DFT results

[r²SCAN] Ca2InRh2 (Immm): interband contribution to ε2 at 3 eV = 11, interband contribution to ε2 at 5 eV = 3.6
[r2SCAN+rVV10] BaHHgSb (P3m1): atomic volume = 25 Å^3/atom
[r²SCAN] GaMn2Ti (Fm-3m): number of electrons in occupied 4p states per Ga atom = 2.9, occupied Ga 4p band center relative to the Fermi level = -3.10 eV
[r²SCAN] Cu4GaNi15 (P4/mmm): μ_0M_s = 0.43 T, degree of spin polarisation at the Fermi energy = -59 %
[r²SCAN] As4SSc5 (Immm): C11 = 176 GPa, C12 = 35.1 GPa, C13 = 69.4 GPa, C22 = 216 GPa, C23 = 34.5 GPa, C33 = 176 GPa
[r²SCAN] La2ZnSi (Imm2): mean Bader charge on lanthanum atoms = 1.09 e, mean Bader charge on zinc atoms = -0.84 e, mean Bader charge on silicon atoms = -1.34 e
[r2SCAN shifted to the HSE06 gap] LaGdZn2Sb2O2 (P4mm): static index of refraction (electronic only) = 3.25, ion-clamped dielectric constant = 10.6, optical constant n at 589 nm = 3.75, birefringence Δn at long wavelengths = 0.139, birefringence at 589 nm = 0.186, direct-transition absorption onset at α = 1 × 10⁴ cm⁻¹ = 1.83 eV
[r²SCAN] CTe3Ti3 (P21/m): volume-normalized absorption cross section of a small nanosphere in water (400–700 nm) = 14 μm²/μm³, volume-normalized absorption cross section of a small nanosphere in water (700–1350 nm) = 6.1 μm²/μm³
[r²SCAN] CeHRhSi (P4/nmm): Rh–Si nearest-neighbor distance = 2.39 Å, Ce–H nearest-neighbor distance = 2.41 Å
[r²SCAN] Ga5Ru6Sb (Immm): spectral width of the hyperbolic regime = 0.00 eV, mean imaginary part of the interband dielectric function from 800 to 2500 nm = 7.2
[r²SCAN] Au2BaIn2 (C2/m): plasma frequency = 4.75 eV, √⟨v_F²⟩ = 6.71 ×10⁵ m/s, product of resistivity and mean free path = 17.0 ×10⁻¹⁶ Ω m², minimum plasma frequency = 4.37 eV, Drude plasma energy (maximum over directions) = 4.97 eV, product of bulk resistivity and mean free path (ρ0λ) along the optimal axis = 15.6 ×10⁻¹⁶ Ω m²
[r2SCAN shifted to the HSE06 gap] Bi2CaO6 (P-31m): static index of refraction (electronic only) = 2.05, ion-clamped dielectric constant = 4.21, optical constant n at 589 nm = 2.14, birefringence Δn at long wavelengths = 0.093, birefringence at 589 nm = 0.084, reciprocal dispersive power = 13
[r²SCAN] Y4Ag3In (R-3m): mean atoms-in-molecules (AIM) basin volume for Y = 17.5 Å3, mean atoms-in-molecules (AIM) basin volume for Ag = 30.8 Å3, mean atoms-in-molecules (AIM) basin volume for In = 34.3 Å3
[r²SCAN] InPd2Y2 (P4/mbm): R(450 nm) = 49 %, R(550 nm) = 48 %, R(633 nm) = 52 %, R(650 nm) = 52 %
[r²SCAN] MgSr2Zn (P4/mmm): resistivity–mean free path product along the worst axis = 16.4 ×10⁻¹⁶ Ω m²
[r²SCAN] Hf3Al3N (Fd-3m): interband contribution to ε2 at 0.5 eV = 69, interband contribution to ε2 at 0.75 eV = 46, interband contribution to ε2 at 1 eV = 45, interband contribution to ε2 at 1.25 eV = 31, interband contribution to ε2 at 1.5 eV = 22, interband contribution to ε2 at 2 eV = 15
[r²SCAN] NO2PaSr (I4/mcm): mean Bader charge on strontium atoms = 1.59 e, mean Bader charge on protactinium atoms = 2.75 e, mean Bader charge on oxygen atoms = -1.35 e, mean Bader charge on nitrogen atoms = -1.65 e
[r²SCAN] IrLa6Pd5 (Immm): R(450 nm) = 49 %, R(550 nm) = 52 %, R(633 nm) = 48 %, R(650 nm) = 48 %
[r²SCAN] rutile O2Pt (P42/mnm): mean imaginary part of the interband dielectric function from 800 to 2500 nm = 1.5
[r²SCAN] Ti9SnO20 (C2/m): me* (DOS) = 4.1 mₑ, effective DOS Nc (T = 300 K) = 2.1e+20 cm^-3, energy distance from the lowest conduction band to the next = 0.01 eV, effective mass (holes) = 1.9 mₑ, DOS effective mass m*_DOS (holes) = 2.0 mₑ, effective density of states for holes at T = 300 K = 7e+19 cm^-3
[r2SCAN+rVV10] CP3Te4Y8 (R-3m): CIE 1976 lightness = 63, a* coordinate in CIELAB color space = 0.00, CIELAB yellow-blue coordinate b* = 1, CIELAB chroma = 1
[r²SCAN] VAgGa (P4/nmm): minimum V–V interatomic distance = 2.53 Å, V–Ga nearest-neighbor distance = 2.66 Å, Ag–Ga nearest-neighbor distance = 2.75 Å
[r²SCAN] half-Heusler PdSbY: mean atoms-in-molecules (AIM) basin volume for Y = 15.8 Å3, mean atoms-in-molecules (AIM) basin volume for Pd = 23.2 Å3, mean atoms-in-molecules (AIM) basin volume for Sb = 32.1 Å3
[r²SCAN] AgAu4Ca2Ga3 (P-4m2): number of electrons in occupied 4d states per Ag atom = 9.8, occupied Ag 4d band center relative to the Fermi level = -4.83 eV, number of electrons in occupied 5d states per Au atom = 9.6, occupied Au 5d band center relative to the Fermi level = -5.05 eV, number of electrons in occupied 4s states per Ga atom = 1.5, occupied Ga 4s band center relative to the Fermi level = -6.49 eV